Simulation summary

Ba$_4$B$_2$N$_4$O [Cmce, #64], point defect $\mathrm{Ge_{B}}$, 1/8 substitution
functional: r2SCAN+rVV10
theoretical largest spacing between adjacent energy levels near the Fermi level: 1.030 eV
theoretical HOMO-LUMO energy gap ΔE$_{HL}$: 1.030 eV

FeMnS$_2$ [P$\bar{4}$m2, #115], nanosheet, 1L nanosheet
functional: r2SCAN+SOC
total magnetic moment per atom: 1.86 Bohr magnetons per atom

VHf$_2$Ge$_2$ [P4/mbm, #127]
functional: PET-OMat-S (machine-learned potential)
Voigt–Reuss–Hill shear modulus: 85.99 GPa
Young's modulus E in the Hill approximation: 215.5 GPa
second-order elastic constant C$_{11}$: 236.9 GPa
second-order elastic constant C$_{12}$: 125.5 GPa
second-order elastic constant C$_{13}$: 87.68 GPa
second-order elastic constant C$_{33}$: 235.6 GPa

La2RuPd [Fm-3m], neutral Pd-on-La antisite, 32-atom cell
functional: r²SCAN
average outward displacement of the defect's nearest neighbors: 0.026 Å
maximum host-atom displacement Δr$_{max}$: 0.258 Å